Simulation summary

PBEsol interface line-up with HSE06 oxide band edges gives the TiN/HfO2 (2.4 nm)/SiO2 (0.7 nm) stack with 1 Sc in the cap plane, 4 W in the contact plane and 2 O in the second plane an effective work function of the gate electrode (Φm,eff) of 4.49 eV. golden rule on k·p from HSE with spin-orbit coupling, exact exchange interpolated by composition predicts that Ga2AsSb deformed to −2% strain has a radiative recombination constant B of 1.26 10⁻¹⁰ cm³/s. LDA predicts that LiSrPd4 (Cmmm) has a formation energy of -0.44 eV atom⁻¹. r²SCAN gives GeTeTi (P4/nmm) a cell volume per atom of 21.7 A^3/atom. r²SCAN gives Al2LuO6Sc (Pmn2_1) a magnetic moment per atom of 0.00 μB per atom. rev-vdW-DF2 predicts that Sc2BBr2 (R-3m) has a magnetic moment per atom of 0.00 μB per atom. RPBE predicts that the (11-21) surface of LaPtIn (P-62m) has an activation barrier Ea for dissociating gaseous H2 on the surface, calculated with the RPBE functional of 0.17 eV, a RPBE transition-state energy for H2 dissociation of 0.17 eV and an E_ads(dissociated H2, adjacent fragments, RPBE) of -0.23 eV. PBE (216 sites) gives VV⁰ in 3C-SiC with cap Ge and back Sn at (+0.5, +0.5, +0.5)% strain an axial zero-field splitting (ZFS) constant D of 878.8 MHz, an isotropic ¹³C HFCC at C1 of 73.4 MHz and an anisotropic hyperfine constant b of ¹³C at C1 of 19.1 MHz. r²SCAN predicts that Al3As4GaO16 (I-4) has a magnetic moment per atom of 0.00 μB per atom. r²SCAN gives the (010) facet of IrPS (P2_1/c) a workfunction of 4.96 eV. r²SCAN+rVV10 predicts that CuHfS3Tl (Cmcm) has a cell volume per atom of 20.9 A^3/atom. r²SCAN+rVV10 predicts that RbPrSe2 (R-3m) has a density of 4.86 g/cm^3 and an energy relative to the most stable decomposition products of -153 meV atom⁻¹. r²SCAN predicts that U2Co3Ge (P63/mmc) has a cell volume per atom of 14.5 A^3/atom. effective-mass theory with HSE06 parameters gives InP:Cd (N_Cd = 1×10¹⁵ cm⁻³, ε = +0.6%) an rms radial extent of 2.55 nm. PBE gives BaNa4O3 (R-3) (compare: mixture) a V_atom (PBE) of 16.52 A^3/atom and a ΔEf (PBE) of -1.480 eV atom⁻¹. PBE gives CsPb6Rh2 (P4/mbm) a density of 9.29 g/cm^3, an energy relative to the most stable decomposition products of 20 meV atom⁻¹, an atomisation energy per atom of 3.42 eV atom⁻¹ and a density of states at the Fermi energy of 0.59 per eV per atom.